{"compound": "near-interface Si dangling-bond defect backed by one N and two C at nitrided SiO2 on 4H-SiC(11-20)", "system": "0.6 Å into the 4H-SiC from interface 1, total charge 0, reaction: Si-H + H′2 → Si-H′ + HH′", "method": "HISS + transition-state theory with a kT/h prefactor", "remark": "one path at one site in one model; an end point may not be fully relaxed; the same calculation in HSE06 missed its lab check", "decadic logarithm of the ZPVE-corrected rate constant of the reverse reaction in s⁻¹ at 125 °C": -11.5, "decadic logarithm of the ZPVE-corrected rate constant of the reverse reaction in s⁻¹ at 400 °C": -1.3}
{"compound": "SiO2 on Si0.75Ge0.25(001) strained to Si", "system": "Si dangling bond (backed by two Si and one Ge, a centre of the Pb family) near the interface, 0.9 Å into the Si0.75Ge0.25 from interface 1, total charge 0, reaction: Si• + NH3 → Si-NH2 + H", "method": "r2SCAN + transition-state theory with a kT/h prefactor", "remark": "one path at one site in one model; the bonds that change differ from those named; the released atom ends up bonded, not free; may include a change elsewhere in the stack; the products have a lower arrangement; not checked against measurements", "decadic logarithm of the ZPVE-corrected rate constant of the reverse reaction in s⁻¹ at 125 °C": 7.0, "decadic logarithm of the ZPVE-corrected rate constant of the reverse reaction in s⁻¹ at 400 °C": 9.7}